Formula	Space group	System	Functional	Remark	CBM effective mass [m_0]	measured
IGZO	#160	(0001) plane strained biaxially by +2%	GGA-PBE	-	0.19	unstrained InGaZnO4 (amorphous): electron mass 0.34 m_e
ScBiAl2O6	R3	-1.6% uniaxial strain along [0001]	mBJ	-	0.69	-
Cd3MgS2Se2	#156	-	GGA-PBE	-	0.13	-
orthorhombic silicon disulfide	-	ε_[010] = -2.25%, uniaxial	PBE+D3(BJ)	-	0.90	-
BaCaHf2O6	#123	constrained to the BaSrHf2O6 lattice	r²SCAN	-	0.50	-
YSc3GaN5	#8	-	LDA	-	0.27	-
CdSc4Te7	#164	-	rev-vdW-DF2	doubtful: the gap is so narrow that the bands may be inverted	2.26	-
cubic aluminum antimonide	-	(001) plane strained biaxially by +2%	SCAN	doubtful: the result may have an error that comes from the set-up or the analysis	0.31	unstrained AlSb (F-43m): electron mass 0.3 m_e (optical)